Calculated properties

Q: What does optB88-vdW//r2SCAN+rVV10 give for the reaction O-H* + Ru(dmpd)2 → O-Ru(dmpd)* + Hdmpd (Ru(dmpd)2 = bis(2,4-dimethylpentadienyl)ruthenium) on amorphous Al2O3 with 7.2 OH per nm² (2.22 nm² cell) (remark: r2SCAN+rVV10 missed its lab check on barriers; a lower path may exist; one patch of a glass that a learned potential made; the saddle may be that of another motion; the slab has a lower form)?
A: The activation energy Ea referenced to the adsorbed state is 1.18 eV and the ΔETS (vs. separated reactants) is -0.14 eV.

Q: What does transition-state theory on rev-vdW-DF2//r2SCAN+rVV10 give for the reaction [C4H9S]* + Hf(NMe2)4 → NMe2* + [C4H9S]Hf(NMe2)3 (Hf(NMe2)4 = tetrakis(dimethylamido)hafnium) at a full inhibitor layer of butanethiol (bound by BuSH + OH* → C4H9S* + H2O; 5.8 per nm²), less one molecule per cell, on hydroxylated (0001) face of hexagonal La2O3 at an areal OH density of 10.0 nm⁻² (1.20 nm² cell, gas at 10 Pa) (remark: not checked against measurements; from a constrained structure, not a true saddle; other bonds change too; the final products' energy is unknown; the slab has a lower form; the surface has many forms, and lower ones may exist; with estimated vibrations)?
A: The log10 of the site-normalized net reaction rate in s⁻¹ at 150 °C, with competing channels neglected is -55.0, the log10 of the site-normalized net reaction rate in s⁻¹ at 250 °C, with competing channels neglected is -46.0 and the log10 of the site-normalized net reaction rate in s⁻¹ at 350 °C, with competing channels neglected is -39.9.

Q: What does r2SCAN+rVV10 give for the reaction [C3H2N2]H* + MoCl5 → [C3H2N2]MoCl4* + HCl at a full inhibitor layer of imidazole (bound by imidazole → C3H3N2* + ½ H2; 6.1 per nm²) on pristine W(110) (1.48 nm² cell) (remark: not checked against measurements; from a constrained structure, not a true saddle)?
A: The ΔETS (vs. separated reactants) is -1.38 eV.

Task: estimate the r2SCAN+rVV10 result for tetrakis(dimethylamido)hafnium adsorbed on a full inhibitor layer of benzotriazole (bound by benzotriazole + OH* → C6H4N3* + H2O; 4.2 per nm²), less one molecule per cell, on OH-terminated amorphous HfO2 (6.7 OH nm⁻²) (1.19 nm² cell) (remark: not checked against measurements; one patch of a glass that a learned potential made).
Answer: energy change on adsorption of the intact molecule (negative if bound) -0.79 eV

Task: estimate the RPBE//r2SCAN+rVV10 result for the reaction BuSH → SH* + C4H9* (BuSH = butanethiol) on clean NiAl(110) surface (0.92 nm² cell) (remark: not checked against measurements).
Answer: reaction energy to the adsorbed products relative to the separated reactants (annealed surface) 0.17 eV

Q: What does transition-state theory on optB88-vdW//r2SCAN+rVV10 give for bis(cyclopentadienyl)dimethylhafnium adsorbed on a full inhibitor layer of acetic acid (bound by AcOH → C2H3O2* + ½ H2; 7.6 per nm²) on pristine Ru(0001) (1.57 nm² cell, gas at 10 Pa) (remark: not checked against measurements; with estimated vibrations)?
A: The log10 of the equilibrium fractional coverage by the intact molecule at 250 °C, ignoring reactions is -8.8.

Task: estimate the rev-vdW-DF2//r2SCAN+rVV10 result for H2 adsorbed on hydroxylated monoclinic ZrO2(-111), with 4.5 bridging OH per nm², carrying the product of O-H* + Ru(EtCp)(dmpd) → O-Ru(EtCp)* + Hdmpd (1.33 nm² cell) (remark: not checked against measurements; includes a rearrangement of the surface).
Answer: energy change on adsorption of the intact molecule (negative if bound) 0.01 eV

Q: What does optB88-vdW//r2SCAN+rVV10 give for dimethylbis(methylcyclopentadienyl)hafnium adsorbed on a full inhibitor layer of butanethiol (bound by BuSH → C4H9S* + ½ H2; 6.1 per nm²), less one molecule per cell, on pristine Cu(111) (1.48 nm² cell) (remark: not checked against measurements)?
A: The energy change on adsorption of the intact molecule (negative if bound) is -0.92 eV.

Task: estimate the rev-vdW-DF2//r2SCAN+rVV10 result for bis(cyclopentadienyl)ruthenium adsorbed on Si(110), with one H on each top Si atom (1.25 nm² cell) (remark: not checked against measurements).
Answer: energy change on adsorption of the intact molecule (negative if bound) -0.41 eV

Task: estimate the rev-vdW-DF2//r2SCAN+rVV10 result for bis(ethylcyclopentadienyl)ruthenium adsorbed on a full inhibitor layer of 1,2-ethanedithiol (bound by ethanedithiol → C2H5S2* + ½ H2; 3.4 per nm²), less one molecule per cell, on clean TiN(100) surface (1.78 nm² cell) (remark: not checked against measurements; the reference layer relaxed to a lower form).
Answer: energy change on adsorption of the intact molecule (negative if bound) -1.04 eV

Q: What does transition-state theory on rev-vdW-DF2//r2SCAN+rVV10 give for methoxo(methyl)bis(methylcyclopentadienyl)hafnium adsorbed on Cl-terminated α-cristobalite SiO2(101) (4.9 Cl/nm²) (1.63 nm² cell) (remark: not checked against measurements)?
A: The log10 of the molecular desorption rate constant in s⁻¹ at 150 °C is 12.7.

Q: What does r2SCAN+rVV10 give for H2 adsorbed on amorphous WO3 with 4.1 OH per nm² (a model of tungsten's native oxide), carrying the product of O-H* + RuCp2 → O-Ru(C5H5)* + CpH (1.46 nm² cell) (remark: not checked against measurements; one patch of a glass that a learned potential made; the precursor's own reaction is doubtful)?
A: The energy change on adsorption of the intact molecule (negative if bound) is -0.08 eV.

Q: What does r2SCAN+rVV10 give for the reaction Hf(NEtMe)4 → Hf(NEtMe)3* + NEtMe* (opening one of the surface's Si-N bonds; Hf(NEtMe)4 = tetrakis(ethylmethylamido)hafnium) on amorphous Si3N4 with 4.3 F and 4.3 NH per nm² (1.16 nm² cell) (remark: not checked against measurements; its edge-sharing tetrahedra may be unusually reactive; one patch of a glass that a learned potential made; the slab has a lower form)?
A: The energy change of reaction from isolated reactants to adsorbed products is -1.47 eV.

Q: What does r2SCAN+rVV10 give for an inhibitor layer of (dimethylamino)trimethylsilane (bound by SiMe3(NMe2) → SiC5H14N* + ½ H2) on bare cubic TaN(100), distorted (1.54 nm² cell) (remark: this method missed its lab check on layers' densities and losses; its electronic state is in doubt)?
A: The full-layer coverage, until sites run out or further molecules gain over 0.7 eV less than the first is 1.9 molecules per nm².

Q: What does transition-state theory on optB88-vdW//r2SCAN+rVV10 give for tricarbonyl(trimethylenemethane)ruthenium adsorbed on a full inhibitor layer of pyridine (bound by pyridine → C5H4N* + H*; 2.0 per nm²), less one molecule per cell, on model native oxide of Mo: a-MoO3, 4.1 OH nm⁻² (1.46 nm² cell) (remark: not checked against measurements; one patch of a glass that a learned potential made; with estimated vibrations)?
A: The Arrhenius E_des for intact molecular desorption at 250 °C is 0.81 eV, the log10 of the molecular desorption rate constant in s⁻¹ at 150 °C is 7.9, the log10 of the molecular desorption rate constant in s⁻¹ at 250 °C is 9.8 and the log10 of the molecular desorption rate constant in s⁻¹ at 350 °C is 11.0.

Task: estimate the transition-state theory on rev-vdW-DF2//r2SCAN+rVV10 result for the reaction RuCp2 → C10H9Ru* + H* (by C-H scission; RuCp2 = bis(cyclopentadienyl)ruthenium) on bare Co(0001) (0.84 nm² cell, gas at 10 Pa) (remark: this method missed its lab check on sticking probabilities; a higher saddle may lie on the way; with estimated vibrations).
Answer: common logarithm of the rate coefficient for the reverse process (per second) at 250 °C 6.0 and log10 of the reaction probability per impingement at T = 250 °C 0.0

Task: estimate the transition-state theory on r2SCAN+rVV10 result for the reaction [C4H9S]* + HfCl4 → Cl* + [C4H9S]HfCl3 at a full inhibitor layer of butanethiol (bound by BuSH → C4H9S* + ½ H2; 7.0 per nm²) on pristine Rh(111) (0.99 nm² cell, gas at 10 Pa) (remark: not checked against measurements; an inhibitor lifts off the surface, over an unknown barrier; from a constrained structure, not a true saddle; r2SCAN+rVV10's magnetism here may be an artefact; the final products' energy is unknown; with estimated vibrations).
Answer: log10 of the site-normalized net reaction rate in s⁻¹ at 150 °C, with competing channels neglected -41.6, log10 of the site-normalized net reaction rate in s⁻¹ at 250 °C, with competing channels neglected -33.8 and log10 of the site-normalized net reaction rate in s⁻¹ at 350 °C, with competing channels neglected -28.4

Q: What does transition-state theory on rev-vdW-DF2//r2SCAN+rVV10 give for the reaction O-H* + HfCp2Me2 → O-Hf(C5H5)2Me* + CH4 (HfCp2Me2 = bis(cyclopentadienyl)dimethylhafnium) on Co native oxide surface model: wurtzite CoO(0001), 5.7 OH/nm², all bridging (1.40 nm² cell, gas at 10 Pa) (remark: this method missed its lab check on sticking probabilities; an approximate top, which may be no true saddle; the saddle covers only part of the step; this method nearly closes the oxide's gap)?
A: The log10 of the site-normalized net reaction rate in s⁻¹ at 150 °C, with competing channels neglected is -0.3, the log10 of the site-normalized net reaction rate in s⁻¹ at 250 °C, with competing channels neglected is -0.7, the log10 of the site-normalized net reaction rate in s⁻¹ at 350 °C, with competing channels neglected is -0.9 and the log10 of the site-normalized net reaction rate in s⁻¹ at 450 °C, with competing channels neglected is -1.1.

Task: estimate the transition-state theory on optB88-vdW//r2SCAN+rVV10 result for the reaction [C5H7O2]* + Ru(tmm)(CO)3 → [C5H7O2]Ru(tmm)(CO)2* + CO (Ru(tmm)(CO)3 = tricarbonyl(trimethylenemethane)ruthenium) at a full inhibitor layer of acetylacetone (enol) (bound by Hacac + OH* → C5H7O2* + H2O; 2.5 per nm²) on model ruthenium native oxide, disordered RuO2 on Ru(0001), OH density 3.8 per nm² (1.57 nm² cell, gas at 10 Pa) (remark: not checked against measurements; its electronic state is in doubt; one patch of a glass that a learned potential made; with estimated vibrations).
Answer: log10 of the site-normalized net reaction rate in s⁻¹ at 150 °C, with competing channels neglected -5.9, log10 of the site-normalized net reaction rate in s⁻¹ at 250 °C, with competing channels neglected -5.0 and log10 of the site-normalized net reaction rate in s⁻¹ at 350 °C, with competing channels neglected -4.3

Task: estimate the r2SCAN+rVV10 result for the reaction HfCl4 → HfCl3* + Cl* at a full inhibitor layer of (dimethylamino)trimethylsilane (bound by SiMe3(NMe2) → SiC5H14N* + H*; 2.7 per nm²), less one molecule per cell, on CoSi2(111) (bare, Si-Co-Si termination) (1.10 nm² cell).
Answer: dTS(Hf–Cl), reacting atoms 2.88 Å, dTS(Hf–Si), reacting atoms 3.00 Å and dTS(Cl–Si), reacting atoms 2.72 Å

Task: estimate the optB88-vdW//r2SCAN+rVV10 result for the reaction [C4H9S]* + Hf(NMe2)4 → NMe2* + [C4H9S]Hf(NMe2)3 (Hf(NMe2)4 = tetrakis(dimethylamido)hafnium) at a full inhibitor layer of butanethiol (bound by BuSH → C4H9S* + ½ H2; 5.0 per nm²), less one molecule per cell, on O-precovered Mo(110) (θ = 0.5 ML, threefold hollows, 2×1 structure) (1.82 nm² cell) (remark: not checked against measurements; the reference layer relaxed to a lower form).
Answer: energy change of reaction from isolated reactants to adsorbed products 0.54 eV